{"formula": "rhombohedral Sc3CeRb3Se8", "sg": "R-3m", "xc": "r2SCAN+rVV10 shifted to the HSE06 gap", "calculated onset above band gap [eV]": 0.46, "onset of direct absorption at 10 per μm [eV]": 2.51, "direct absorption at 589 nm [per μm]": 0.22, "efficiency of an ideal solar cell 0.5 μm thick by direct absorption [%]": 14.2}
{"formula": "tetragonal GaIr6Fe", "sg": "P4/mmm", "xc": "r²SCAN", "plasma frequency [eV]": 5.01, "rms Fermi velocity [×10⁵ m/s]": 3.88, "resistivity times mean free path [×10⁻¹⁶ Ω m²]": 8.52, "lowest plasma frequency [eV]": 4.61, "highest plasma frequency [eV]": 5.21, "resistivity times mean free path along best axis [×10⁻¹⁶ Ω m²]": 8.03}
{"formula": "K3NdAc2Se6", "sg": "C2/m", "xc": "r2SCAN+rVV10", "electron mass (along b) [m_e]": 0.46, "electron mass (at 14° from the normal to the ab plane) [m_e]": 0.58, "electron mass (at 14° from a) [m_e]": 0.74}
{"formula": "KVO2(IO3)2", "sg": "P21/c", "xc": "r²SCAN", "nearest neighbours (V–O) [Å]": 1.63, "nearest neighbours (I–O) [Å]": 1.78, "nearest neighbours (K–O) [Å]": 2.79}
{"formula": "orthorhombic Ti5Ge2Sb2", "sg": "Cmce", "xc": "r²SCAN", "permittivity at 633 nm (ε1)": 3.6, "permittivity at 633 nm (ε2)": 13}
{"formula": "orthorhombic Ti6PtN4", "sg": "Cmcm", "xc": "r²SCAN", "mean Bader charge (Pt) [e]": -2.17, "mean Bader charge (Ti) [e]": 1.60, "mean Bader charge (N) [e]": -1.86}
{"formula": "monoclinic PtY2Si", "sg": "P2_1/m", "xc": "r²SCAN", "formation energy [eV per atom]": -1.1}
{"formula": "C13H14CoN2O8S2", "sg": "P-1", "xc": "r2SCAN+rVV10", "field gradient Vzz (Co) [×10²¹ V/m²]": 12.0, "field gradient's asymmetry (Co)": 0.52, "quadrupole coupling size (Co) [MHz]": 122, "highest NQR line (Co) [MHz]": 25.3}
{"formula": "rhombohedral SrPtB2O6", "sg": "R-3", "xc": "r²SCAN", "formation energy [eV per atom]": -2.2}
{"formula": "monoclinic AlCeRbS4", "sg": "P2_1/m", "xc": "r2SCAN+rVV10", "formation energy [eV per atom]": -1.7}
{"formula": "triclinic C13H14N2O3S", "sg": "P-1", "xc": "r2SCAN+rVV10", "volume [Å³ per atom]": 9}
{"formula": "BaCuBi2", "sg": "P4/nmm", "xc": "r2SCAN+rVV10", "electrons per atom (filled shells, Ba 5p)": 6.0, "band centre from the Fermi level (filled shells, Ba 5p) [eV]": -13.45, "electrons per atom (filled shells, Cu 3d)": 9.8, "band centre from the Fermi level (filled shells, Cu 3d) [eV]": -2.88, "electrons per atom (filled shells, Bi 6s)": 1.8, "band centre from the Fermi level (filled shells, Bi 6s) [eV]": -10.59}
{"formula": "cubic Cu6YO8Br", "sg": "Fm-3m", "xc": "r²SCAN", "field gradient Vzz (Br) [×10²¹ V/m²]": 1.13, "field gradient's asymmetry (Br)": 0.86, "quadrupole coupling size (Br) [MHz]": 8.44, "highest NQR line (Br) [MHz]": 4.71, "field gradient Vzz (O) [×10²¹ V/m²]": -12.3, "field gradient's asymmetry (O)": 0.27}
{"formula": "C4H7Al3FN2O12P3", "sg": "P-1", "xc": "r2SCAN+rVV10", "elastic constant (C11) [GPa]": 77.4, "elastic constant (C12) [GPa]": 33.2, "elastic constant (C13) [GPa]": 14.4, "elastic constant (C22) [GPa]": 76.2, "elastic constant (C23) [GPa]": 20.2, "elastic constant (C33) [GPa]": 58.8}
{"formula": "triclinic HgScC2O6", "sg": "P-1", "xc": "r²SCAN", "electrons per atom (filled shells, O 2p)": 4.8, "band centre from the valence band top (filled shells, O 2p) [eV]": -3.54}
{"formula": "orthorhombic AgLi3Se2", "sg": "Ibam", "xc": "r²SCAN", "electron mass (along a) [m_e]": 0.38, "electron mass (along c) [m_e]": 0.41, "electron mass (along b) [m_e]": 0.52}